Formula  Space group  Method  Bulk modulus [GPa]
CrTe7S7O29(SO3)  P1  r2SCAN  30
La3TlO  Pm-3m  r2SCAN+rVV10  74
PdCu3Ga8  P4/mmm  r2SCAN  98
Rh18B11  No. 1  r2SCAN  250
AgN2O6  No. 15  r2SCAN+D4  25
La2SbI2  No. 166  r2SCAN+rVV10  24
BiIn2  No. 194  LDA  48
Cu4Ge  No. 87  r2SCAN  148
BaCd11  I41/amd  r2SCAN  53
ordered ZnSe0.2S0.8  No. 82  r2SCAN+rVV10  78
La2O(CN2)2  C2/c  r2SCAN+rVV10  103
kappa-phase Mo4Hf9B  -  r2SCAN  151